Simulation summary

formula; system; theory; remark; height of the only peak in the O K-edge absorption cross-section [Mb]
amorphous InGaZnO₄ cooled from the melt at 3 K/ps; O atom (neighbours Ga at 1.85 Å (which has 4 O), Zn at 2.03 Å (4 O), Zn at 2.07 Å (4 O), Zn at 2.09 Å (4 O)), non-defective cell, melt-quench realization 4, spectrum broadened by 1 eV, photon energies calibrated using the experimental ZnO peak; LAK with a full core hole on r2SCAN geometries; "not checked against measurements; a learned potential made the glass"; 1.24